r2SCAN predicts that RuMgBiO6 (P-31c) has a vibrational free energy F_vib at T = 50 K of 66 meV per atom, a vibrational free energy F_vib at T = 100 K of 65 meV per atom, a vibrational free energy F_vib at T = 200 K of 56 meV per atom, a vibrational free energy F_vib at T = 298 K of 41 meV per atom, a vibrational free energy F_vib at T = 600 K of -44 meV per atom and a vibrational free energy F_vib at T = 1000 K of -211 meV per atom.